Calculated properties

Pb6SnGeI16, sheet by GGA-PBE => energy of formation -0.80 eV per atom
CdAu3P6 [#5] by GGA-PBEsol => energy of formation -0.07 eV per atom
HfZrSe4 [C2/m] by PET-OMat-S+D3(BJ) (machine-learned potential) => energy of formation -1.34 eV per atom
LaPd5 [#191] by r2SCAN+SOC (remark: doubtful: it includes the strain energy of another functional's geometry) => energy of formation -0.59 eV per atom
GaAl3As4 [Cm] by r²SCAN (remark: doubtful: it includes the strain energy of another functional's geometry) => energy of formation -0.58 eV per atom
Mg2ZnCd5O8 [#8] by MACE-MPA-0 (machine-learned potential) => energy of formation -1.59 eV per atom
MgZn3F8 [Immm] by PBEsol+D3(BJ) (remark: doubtful: it includes the strain energy of another functional's geometry) => energy of formation -2.58 eV per atom
MnS2 [P-1], sheet, 1 layer by SevenNet-0+D3(BJ) (machine-learned potential) (remark: doubtful) => energy of formation -0.58 eV per atom